interstitial O in amorphous InGaZnO4 (cooling rate of 3 × 10¹² K/s), charge -2, as an oxide ion, with O bonded to Zn at 1.95 Å, Zn at 1.99 Å, Zn at 2.09 Å, In at 2.20 Å; DFT-r2SCAN (remark: a learned potential made the glass); maximum harmonic wavenumber ν̃_max of the defect atoms, host held fixed 528 cm-1; Bader effective charge of that O -1.27 e